TaVAl in Imma / BLYP / electronic DOS in a window of about ±0.4 eV centered on the Fermi energy: 0.842 states/eV per atom
Fe12PtPd3 in Im-3m, neutral Pt-on-Pd antisite, 32-atom cell / r²SCAN / electronic DOS in a window of about ±0.4 eV centered on the Fermi energy: 0.874 states/eV per atom / spin polarisation of the electronic states near the Fermi level: -73.14 % / total magnetization of the cell: 74.07 μB / largest atomic spin magnetic moment: 3.086 μB
Ra2ScPtO6 in Fm-3m, N substituting for O, 1 in 24 / r²SCAN / electronic DOS in a window of about ±0.4 eV centered on the Fermi energy: 0.530 states/eV per atom
C15 TaV2 in Fd-3m / HSE / electronic DOS in a window of about ±0.4 eV centered on the Fermi energy: 1.171 states/eV per atom
cobalt monoselenide (CoSe) in P-3m1, Te incorporated on the Se sublattice, 1 in 18 / HSE / electronic DOS in a window of about ±0.4 eV centered on the Fermi energy: 0.635 states/eV per atom
ZrPdAs in P31m, neutral Pd on the Zr site, 27-atom cell / GGA-PBEsol / electronic DOS in a window of about ±0.4 eV centered on the Fermi energy: 0.486 states/eV per atom
Pt3Ag5 in R-3m, neutral H interstitial defect, 32-atom cell / GGA-PBEsol / electronic DOS in a window of about ±0.4 eV centered on the Fermi energy: 0.396 states/eV per atom
TaRhCu4 in F-43m / HSE / electronic DOS in a window of about ±0.4 eV centered on the Fermi energy: 0.208 states/eV per atom
Mn2CoAl3 in P4/mmm, Ge substituting for Al (12-fold site), 1 in 12 / r²SCAN / electronic DOS in a window of about ±0.4 eV centered on the Fermi energy: 0.432 states/eV per atom / spin polarisation of the electronic states near the Fermi level: -21.55 % / total magnetization of the cell: 20.81 μB / largest atomic spin magnetic moment: 2.889 μB
Y3MnAl3Ge2 in P-62m / HSE (remark: not the ground state) / electronic DOS in a window of about ±0.4 eV centered on the Fermi energy: 0.344 states/eV per atom / spin polarisation of the electronic states near the Fermi level: 3.95 % / largest atomic spin magnetic moment: 3.780 μB
YMn2B2 in I4/mmm, neutral Mn vacancy, 25-atom cell / r2SCAN+rVV10 / electronic DOS in a window of about ±0.4 eV centered on the Fermi energy: 0.458 states/eV per atom / spin polarisation of the electronic states near the Fermi level: -10.93 % / total magnetization of the cell: 16.89 μB / largest atomic spin magnetic moment: 2.429 μB
Sr2CaPt8Pd in C2/m, neutral Pt vacancy (6-fold site), 36-atom cell / r²SCAN / electronic DOS in a window of about ±0.4 eV centered on the Fermi energy: 0.556 states/eV per atom